Computed values

We ran r2SCAN+rVV10 on monoclinic As3 Sb1 Zn2 (space group P2$_1$/c, #14) (spin polarisation off) and found that its ρ$_{calc}$ is 5.33 g cm⁻³ and its cohesive energy (E$_{coh}$) is 2.73 eV per atom.

When triclinic Mg1 Sb2 Si1 Te6 (space group P$\bar{1}$, #2) (spin polarisation off) is calculated with r2SCAN+rVV10, the ρ$_{calc}$ is 5.30 g cm⁻³ and the cohesive energy (E$_{coh}$) is 2.99 eV per atom.